Relaxed structures from a DFT study of the gas-phase oxidative addition Ir(hfac)(CO)2 + CH4 → IrH(hfac)(CH3)(CO)2; hfac: hexafluoroacetylacetonate

They can include metastable forms and fragments. Learned potentials proposed many of the starting structures.

A free molecule (8 C, 6 F, 5 H, 1 Ir and 4 O atoms, singlet), relaxed in ωB97X-D3(BJ):
24
pbc="F F F"
Ir 1.502 0.538 0.85
C 0.278 -0.26 2.349
H 0.681 -0.182 3.369
H -0.703 0.243 2.331
H 0.132 -1.33 2.13
C 2.708 1.136 -0.63
O 3.44 1.447 -1.435
C 1.927 1.908 2.023
O 2.175 2.725 2.776
H 2.678 -0.268 1.496
O -0.285 1.476 0.02
C -1.151 0.865 -0.639
C -1.139 -0.469 -1.091
H -1.994 -0.832 -1.653
C -0.068 -1.338 -0.882
O 1.016 -1.15 -0.263
C -0.141 -2.76 -1.486
F 0 -3.677 -0.519
F 0.851 -2.928 -2.374
F -1.303 -2.996 -2.114
C -2.374 1.75 -0.988
F -1.983 2.783 -1.75
F -3.326 1.081 -1.656
F -2.92 2.237 0.135
